Simulation summary

Q: What does rev-vdW-DF2 give for atomic F on O-precovered Ir(211) (11.0 O/nm²) (1.09 nm² surface supercell) (remark: this method missed its lab check on clean surfaces; the search may have missed a lower arrangement of the layer)?
A: The energy of adsorption (negative = exothermic) is -3.31 eV and the change in adsorption energy relative to the clean surface (positive = weaker binding) is 0.94 eV.

Q: What does one-shot HSE06 on r2SCAN+rVV10 orbitals and geometries give for an M-phase (P21/c) HfO₂ (001) film with 6 layers of metal ions and vacuum on both sides (H₂O uptake: 4 per 26 Å² per face) (remark: not checked against measurements)?
A: The energy above the monoclinic bulk (space group P21/c), with H₂O referenced to the free molecule at 0 K is -181.8 meV per cation.

Task: estimate the r2SCAN+rVV10 result for the band of the symmetric N-H stretch of NH2 bonded to two Ru (one mode per cell) at the reacting site after the step NH3 → NH2* + H* (NH3 dissociates at a bond to H) on bare Ru(0001) (1.0 nm² cell) (remark: such values missed their lab check in r2SCAN+rVV10; the product may have lower forms).
Answer: harmonic vibrational frequency 3406 1/cm, anharmonic frequency (Morse estimate) 3237 1/cm and harmonic frequency with H replaced by D 2460 1/cm

Task: estimate the transition-state theory on rev-vdW-DF2//r2SCAN+rVV10 result for the etch step (*O)3Si(OH) + H2O(g) + H2O(g) → (*O)2Si(OH)2 + *OH + H2O(g) (H2O breaking the Si-O back bond, with a second H2O as the proton's relay) on a-SiO₂ with 4.1 OH/nm² (four-coordinate silicon site, initial bond distances to oxygen 1.59, 1.61, 1.64 and 1.65 Å, 1.45 nm² cell) (remark: r2SCAN+rVV10 missed its lab check on barriers; a higher saddle may lie on the way; one patch of a glass that a learned potential made; one site of one small amorphous model; the surface is metastable, as it has a lower form).
Answer: log10 of the kinetic constant in s⁻¹ for the adsorbed molecule passing over the barrier at 25 °C -10.0, log10 of the kinetic constant in s⁻¹ for the adsorbed molecule passing over the barrier at 250 °C -0.9 and log10 of the kinetic constant in s⁻¹ for the adsorbed molecule passing over the barrier at 600 °C 3.8

Task: estimate the DFT (PBEsol) result for Al₀.₆₇Sc₀.₃₃N (wurtzite), La content 8.33% of cation sites ((0001) film, -3% epitaxial strain, one Al₂₈Sc₁₆La₄N₄₈ SQS supercell) (remark: not checked against measurements).
Answer: longitudinal bulk acoustic wave velocity along the c axis, open circuit 8.21 km/s

Q: What does r2SCAN ΔSCF on r2SCAN+rVV10 geometries give for a Zr atom (bonded to 4 Cl, and to 2 O of the surface) of intact adsorbed ZrCl4 on clean amorphous InGaZnO₄ (0.86 nm⁻² coverage) (remark: its lab check passed, but had no case like this; one small patch, and a learned potential made the glass; its calibration, in a metal, may not carry over; less sure for a transition metal in a compound)?
A: The Zr 3d5/2 core-level binding energy (CLBE, from the surface's pre-adsorption vacuum level, aligned to one measured peak) is 188.36 eV.

Task: estimate the r2SCAN on HSE06 geometries result for V_O–V_O in monoclinic ZrO₂ (charge -1, spin 1/2, on the O site with 4 Zr at a mean 2.21 Å and the O site with 4 Zr at a mean 2.21 Å, about Ci symmetry, nucleus: Zr with 6 O at 2.05 to 2.26 Å, 3.46 Å from the atom with the most spin, mean of 2 alike) (remark: hardly checked against measurements for such a metal; much of the isotropic part may be the PAW potential's error; the isotropic part is numerically unsure by about 3 MHz; the orbital term is left out, and may be large; the isotropic part lacks core polarization; in a test radical the isotropic part was over 25% off the all-electron value).
Answer: ⁹¹Zr Fermi contact term A_iso -0.89 MHz

Task: estimate the HSE06 hybrid DFT result for Fᵢ–Ge_Ga in GaN (lowest formation energy configuration for each q) (remark: the pair may not be bound; not checked against measurements).
Answer: lowest principal value of the elastic dipole tensor for q = +2, E_F = E_VBM (positive = expansive) 10.4 eV, median eigenvalue of P_ij for q = +2 and E_F = E_v (positive = lattice expansion) 12.9 eV and highest principal component of the elastic dipole tensor, P_max (charge state +2, Fermi level at the valence band maximum, positive for expansion of the host) 20.5 eV